Simulation summary

the overall deposition reaction Ti(CH$_3$)Cl$_3$(g) + 2 SiH$_4$(g) → TiSi$_2$(s) + 2 H$_2$(g) + CH$_4$(g) + 3 HCl(g) was studied in ωB97M-V with measured sublimation enthalpies and rev-vdW-DF2's formation energy of the solid (remark: this method missed its lab check), where its reaction enthalpy at 298 K equals 0.10 eV.